Calculated properties

HSE06 gives phosphorus incorporated on the oxygen sublattice (P(O)) in wurtzite ZnO (No. 186) (charge 0, spin 1/2, about C1 symmetry, nucleus: Zn with 3 O at 1.95 to 1.98 Å and 1 P at 2.29 Å, 2.29 Å from the atom with the most spin) (remark: the isotropic part lacks core polarization) an isotropic part of the zinc-67 hyperfine coupling of 9.41 MHz and a b(⁶⁷Zn) (hyperfine convention A∥ = a + 2b) of 5.52 MHz.